Computed values

| Formula | Space group | Case | Theory | Remark | Result |
|---|---|---|---|---|---|
| w-aluminium nitride | - | nearest-neighbor V<sub>N</sub>–Ga<sub>Al</sub> pair, charge 0, spin 1/2, about C1 symmetry, nucleus: Ga with 3 N at 1.97 to 2.00 Å, part of the defect and with the most spin | DD-PBE0 on HSE06 geometries | the isotropic part lacks core polarization | Fermi contact term for ⁶⁹Ga 1967 MHz; ⁶⁹Ga anisotropic hyperfine parameter b (A∥ = a + 2b) 55.7 MHz |
| Rh(111) with no preadsorbed species | - | loss peak (mostly the wag of CH2 bonded to C and two Rh) in the infrared difference spectrum (after less before, reacting groups only, field normal to the surface, 20 cm-1 line width) of the step Et* + H* → C2H6 (earlier: C2H6 dissociates at a bond to H), 1.0 nm² surface cell | r2SCAN+rVV10 | not checked against measurements; the product may have lower forms | per-cell reduction in infrared intensity I<sub>IR</sub>, from peak height as a single-line equivalent 2.7 km/mol |
| amorphous In-Ga-Zn-O (In:Ga:Zn = 3:1:1) | - | O atom (bonded to 4 In at 2.13 to 2.25 Å), undefected host, quenched structure no. 8 | r2SCAN | such values missed their lab check; a learned potential made the glass; the sign means little, as η is near 1 | NQCC C_Q for ¹⁷O 2.69 MHz; asymmetry parameter η of the electric field gradient tensor 0.97 |
| monoclinic hafnium(IV) oxide | - | nearest-neighbor Ti<sub>Hf</sub>–Lu<sub>Hf</sub> pair, charge +1, spin 1, about C1 symmetry, nucleus: Hf with 7 O at 2.03 to 2.21 Å, 4.46 Å from the atom with the most spin | r2SCAN on HSE06 geometries | - | N↑ − N↓ in the atom's Voronoi cell -0.015 electrons |
| elemental silicon | No. 227 | Ag substituting for Si at the 30° Shockley partial, Burgers vector 1/6⟨112⟩, line along ⟨110⟩, glide plane (111), core structure: glide set, with its core atoms paired along the line, one defect per 15.4 Å of line | HSE06 on r2SCAN geometries | not checked against measurements | (-1/-2) transition level above the bulk valence band maximum for the defect in bulk material 1.13 eV |
| hydroxylated (0001) surface of wurtzite ZnO with 5.6 bridging OH groups per nm² | - | surface O atom (bonded to H and Zn, and to Al of the adsorbate; 0.7 Å above the adsorbate-free surface's top heavy atom) beside reacted AlEt3 (split into C4H10Al (on O) and C2H5 (on Zn)), areal coverage of 0.92 per square nanometer | r2SCAN ΔSCF on r2SCAN+rVV10 geometries | its lab check passed, but had no case like this; the slab has an unscreened polarization field; the slab's own field lowers the top's lines by roughly 0.2 eV against the substrate's; other products may be lower | O 1s core-level binding energy (CLBE, from the surface's pre-adsorption vacuum level, aligned to one measured peak) 535.40 eV; ΔE<sub>B</sub>(O 1s) relative to the substrate line 2.13 eV; O 1s CLS in the initial-state approximation, relative to the substrate peak 0.64 eV |
| F-43m GaSb containing 5.5×10²⁰ cm⁻³ of Y_Ga defects (3.12% of Ga sites) | - | periodic array of neutral dopants, undoped r2SCAN+rVV10 lattice, site symmetry 3m, no SOC | TASK on r2SCAN geometries | not checked against measurements; another form is close in energy, and other methods may prefer it | host-band free-carrier density normalised to the dopant density 0.00 |
| α-cristobalite SiO<sub>2</sub>(101) terminated by 4.9 non-geminal single silanol groups per nm² | - | reaction O-SiH2Me* + O3 → O-SiH2(OOOMe)* (oxidant's insertion; following O-H* + SiH3Me → O-SiH2Me* + H2; the grafted Si is bonded to one O of the surface), 1.63 nm² supercell | transition-state theory on r2SCAN+rVV10 | not checked against measurements; a lower path may exist; one determinant describes ozone poorly | log10 k (s⁻¹) for barrier crossing from the adsorbed state, 300 °C 5.3; log10 k (s⁻¹) for barrier crossing from the adsorbed state, 400 °C 6.3 |
| sapphire (aluminum(III) oxide) | - | Mo<sub>Al</sub>, net magnetization 0 μB (q = +3), 1 μB (q = +2) | r2SCAN + one-dimensional multiphonon theory with HSE06 coupling | the repulsion is overstated; such values missed their lab check badly, and real capture can be far faster | hole capture cross section by direct multiphonon emission at room temperature for the defect in charge state +2 2.1e-21 cm² |
| ordered GeSe<sub>0.25</sub>S<sub>0.75</sub> | No. 2 | Sc<sub>Ge</sub>, ordered alloy, Wyckoff position 2i, coordinated by 3 S at an average distance of 2.44 Å | DD-RSH-CAM | a less sure level; less sure for a partly filled d or f shell; this method missed its lab check | (1+/0) level relative to the valence band maximum 1.25 eV; (1+/0) level's depth below the conduction band minimum 0.32 eV |
| bare InP(110) | - | etch step CF3I(g) → CF3 (on 1 In) + I (on 1 P) (CF3I breaking its C-I bond), 1.47 nm² cell | HSE06-D3(BJ)//r2SCAN+rVV10 | not checked against measurements | E<sub>ads</sub> before reaction (negative = bound) -0.75 eV; energy of reaction, separated reactants to product -0.79 eV |
| bare Ru(0001) | - | intact adsorbed HNEt2, coverage 0.99 per nm² | r2SCAN on r2SCAN+rVV10 geometries | - | work function Φ of the adsorbate/substrate system 3.77 eV |
| a 6-layer stack of BN in Ab Ca Ab Bc Ca Ab stacking | - | sites lettered from the bottom, anions in capitals | rev-vdW-DF2 | not checked against measurements | in-plane lattice constant held at the single-layer value 2.509 Å; potential step ΔV (upper minus lower vacuum) 425.0 mV; out-of-plane polarization P_2D (positive upward) 3.763 pC/m |
| amorphous In<sub>2</sub>O<sub>3</sub> (a-In<sub>2</sub>O<sub>3</sub>) | - | In atom (bonded to 6 O at 2.18 to 2.29 Å), undefected host, quenched structure no. 5 | HSE06 on r2SCAN geometries | such values missed their lab check, which had only other elements; a learned potential made the glass | ¹¹⁵In NMR quadrupolar coupling parameter C_Q 183 MHz |
| amorphous gallium zinc oxide with an atomic Ga:Zn ratio of 1:2 | - | O atom (bonded to 1 Ga and 3 Zn; 3.39 Å from the defect) at an O vacancy with one H 2.8 Å away (charge -1; as H on metal; the missing O was bonded to 3 Ga; the metals nearest to the vacant site are Ga at 1.5 Å, Ga at 1.6 Å, Ga at 2.5 Å, Zn at 3.3 Å and Zn at 3.7 Å) | r2SCAN | not checked against measurements; a learned potential made the glass; metals trap two of the electrons, and in HSE06 such forms are almost never as stable as charge +1; without the cell's charged background, about 0.2 eV higher per unit of positive charge; with the core hole its sign may differ | initial-state O 1s core-level binding energy shift relative to the O average in the defect-free film 0.40 eV; initial-state chemical shift of the O 1s XPS binding energy from the same atom's defect-free value 0.21 eV |
| baddeleyite (zirconium(IV) oxide) | - | nearest-neighbor C<sub>O</sub>–C<sub>O</sub> pair, charge -1, spin 1/2, on the O site with 4 Zr at a mean 2.21 Å and the O site with 3 Zr at a mean 2.09 Å, about C1 symmetry, nucleus: Zr with 5 O at 2.04 to 2.51 Å and 2 C at 2.14 to 2.18 Å, 2.18 Å from the atom with the most spin | PBEsol on HSE06 geometries | hardly checked against measurements for such a metal; this charge is never the stable one; much of the isotropic part may be the PAW potential's error; the isotropic part is numerically unsure by about 3 MHz; the orbital term is left out, and may be large; the isotropic part lacks core polarization | ⁹¹Zr Fermi contact term A<sub>iso</sub> 7.69 MHz |
| IGZO | No. 160 | Mn<sub>Zn</sub>, modeled as ordered, net defect charge +3 e, N↑ − N↓ = 2 | HSE06 (partly with r2SCAN force constants) + T-matrix | not checked against measurements; the defect's scattering is probably a little low; a charged defect's resonance can depend on the cell's size; leaves out scattering by the defect's spin or reorientation; the real, disordered material conducts heat much less well | lowest resonant phonon-scattering frequency, sharp or broad, from the scattering phase shifts 2.0 THz |
| bulk diffusion of Ti in fcc Al | - | - | PBEsol | the same calculation in r2SCAN missed its lab check | activation energy of diffusion, E<sub>a</sub>, with any defect formation energy included 2.26 eV |
| single interstitial Ni atom in a-Zr<sub>2</sub>Al<sub>2</sub>O<sub>7</sub> | - | charge state 0, ground-state site in each structural model, averaged over models | r2SCAN | this method missed its lab check; a learned potential made the glass; charge or spin leaves the guest in some cells | d<sub>NN</sub> of Ni 1.93 Å |
| clean β-Si<sub>3</sub>N<sub>4</sub>(10-10) surface | - | Cl atom (bonded to Hf, and to Si of the surface; one of 2 alike) of intact adsorbed HfCl4, areal coverage of 0.76 per square nanometer | HSE06 ΔSCF on r2SCAN+rVV10 geometries | not checked against measurements; partly dissociated, with a bond stretched by over 18%; at best metastable, as a reacted form is lower | Cl 2p3/2 XPS chemical shift referenced to the Cl atom bonded to Hf in the free HfCl<sub>4</sub> molecule 0.09 eV |
| HfN | Fm-3m | Cd migration by the vacancy mechanism, on N's site, paired with a vacancy of N, rich limits set by the pure elements or spontaneous vacancies, ignoring other compounds | RPBE on r2SCAN geometries | the same calculation in r2SCAN missed its lab check; diffusion in real samples may be far faster | activation energy of diffusion with equilibrium vacancies, Hf-rich 2.65 eV; activation energy of diffusion with equilibrium vacancies, N-rich 3.42 eV |
| amorphous gallium zinc oxide with an atomic Ga:Zn ratio of 1:1 | - | Zn atom (bonded to 4 O; 3.44 Å from the defect) (the higher in coupling of 2 such) at an O vacancy holding two H (charge +2; as one H on metal and a hydroxyl; the missing O was bonded to 2 Ga and 1 Zn; nearest metals Zn at 1.7 Å, Ga at 1.8 Å, Ga at 3.0 Å, Ga at 3.1 Å and Ga at 3.6 Å) | r2SCAN | such values missed their lab check; a learned potential made the glass; includes a lasting rearrangement of the glass | C_Q(⁶⁷Zn) 22.9 MHz; asymmetry parameter η of the electric field gradient tensor 0.39 |
| rutile germanium(IV) oxide | No. 136 | Cu<sub>Ge</sub>, charge -2, spin 1/2, about C2h symmetry, nucleus: O with 2 Ge at 1.80 to 1.81 Å and 1 Cu at 2.00 Å, 2.0 Å from the atom with the most spin, mean of 2 alike | HSE06 | - | principal component of A(¹⁷O) with the smallest absolute value -23.5 MHz; intermediate-magnitude principal value of the ¹⁷O hyperfine tensor -23.8 MHz; largest-magnitude principal value of the ¹⁷O hyperfine tensor -43.4 MHz; core-polarization contribution to the ¹⁷O isotropic hyperfine coupling constant 4.35 MHz |
| thermal ALD of MoSi<sub>2</sub> films on a (10-11)-oriented, Si-terminated hexagonal MoSi<sub>2</sub> substrate by successive exposures to Mo(PF<sub>3</sub>)<sub>6</sub> and SiH<sub>4</sub> | - | doses: 10 Pa for 2 s then 100 Pa for 10 s, with 5 s purges | a mean-field microkinetic model on RPBE//rev-vdW-DF2 (worse than guessing on published processes) | this model missed its lab check; no growth of MoSi2; that may be false, as this functional puts deposition too far uphill | net Mo loading per cycle at T = 400 °C 0.00 atoms/nm²; net Si loading per cycle at T = 400 °C 0.00 atoms/nm² |
| orthorhombic (Pca2_1) Hf<sub>0.5</sub>Zr<sub>0.5</sub>O<sub>2</sub>(001) ferroelectric capacitor with Mo(110) electrodes at zero bias | - | 8 cation planes thick, ordered alloy, bcc Mo strained to fit the film, abrupt single-domain model, polarization counted from cubic fluorite, with W in place of the metal of the electrode's first plane at its top interface, polarized away from the top interface, at the interface that the polarization points toward | r2SCAN+rVV10 | not checked against measurements | interfacial Zr–Mo contact density (Zr in the film, Mo in the electrode) 13.9 per nm²; shortest distance from a film zirconium atom to an electrode molybdenum atom 2.80 Å; average contact length d<sub>avg</sub> from zirconium in the film to molybdenum in the electrode 3.19 Å |
| ordered Hf<sub>0.5</sub>Zr<sub>0.5</sub>O<sub>2</sub> | No. 7 | nearest-neighbor Y<sub>Hf</sub>–Al<sub>Zr</sub> pair, polar orthorhombic phase, Hf and Zr in alternate (001) planes, charge -1, spin 1/2, about C1 symmetry, nucleus: Zr with 7 O at 2.03 to 2.31 Å, 4.67 Å from the atom with the most spin | r2SCAN on HSE06 geometries | this charge is never the stable one | ⁹¹Zr quadrupole coupling constant C<sub>Q</sub> 24.2 MHz; N↑ − N↓ in the atom's Voronoi cell 0.001 electrons |
| diplatinum silicide | No. 139 | freestanding (101) thin film (t = 1.65 nm), 15-atomic-layer slab, both surfaces Pt-terminated, unrelaxed spacing of 0.82 Å to the subsurface Si layer, T = 300 K, transport along [1-1-1] | PBEsol on rescaled r2SCAN geometries | not checked against measurements | ballistic Landauer conductance per width 11.4 G₀/nm; ballistic conductance per unit area 0.538 ×10¹⁵ S/m²; ballistic conductance per area normalized to the bulk value 0.662; conductivity relative to bulk at the same constant relaxation time 0.486 |
| isolated W(CO)<sub>5</sub>(py) complex splitting into W(CO)<sub>5</sub> and pyridine | - | py: pyridine | ωB97M-V//ωB97X-D3(BJ) | not checked against measurements | bond cleavage energy at 0 K 1.60 eV |
| amorphous In-Ga-Zn-O (In:Ga:Zn = 4:2:3) | - | O atom (neighbours Zn at 1.92 Å (which has 3 O), Ga at 2.10 Å (5 O), In at 2.10 Å (5 O), In at 2.58 Å (6 O); 3.3 Å from the defect) at an O vacancy (charge 0; the missing O was bonded to 1 In, 1 Ga and 1 Zn; nearest metals Ga at 1.5 Å, In at 1.7 Å, Zn at 2.3 Å, In at 3.2 Å and Zn at 3.4 Å) | r2SCAN with half a core hole | such values missed their lab check; a learned potential made the glass | ΔE<sub>onset</sub> (O K-edge XAS, relative to the same atom without the defect) 0.04 eV; centre-of-gravity shift of the O K-edge absorption spectrum with respect to the same atom in the defect-free cell -0.40 eV |
| planar-constrained hexagonal h-GaN with 4.17% of the cations replaced by Li and 8.33% by Si | - | zero pressure, one Ga<sub>42</sub>Si<sub>4</sub>Li<sub>2</sub>N<sub>48</sub> SQS | r2SCAN+rVV10 | not checked against measurements | a 3.286 Å; c-axis lattice parameter 4.640 Å |
| CHCHC on Ru/Si-terminated CsCl-type RuSi(110) precovered with 14.4 Si atoms per square nanometre | - | supercell area of 0.97 nm² | rev-vdW-DF2 | - | shortest C-Si distance (adsorbate C, surface Si) 1.85 Å; r<sub>max</sub>(C–C), adsorbate-internal bonds 1.49 Å; C–H bond length in the adsorbate 1.10 Å |
| bare monoclinic WO3(001) | - | etch step *OH + *OH → *O + H2O(g) (H2O forming from OH and a neighbouring OH; once the site has reacted with 2 HF), 1.08 nm² cell | ωB97M-V//r2SCAN+rVV10 | not checked against measurements; other bonds change too; the initial surface may have a lower form | E<sub>rxn</sub> to the separated products, best site found 0.72 eV |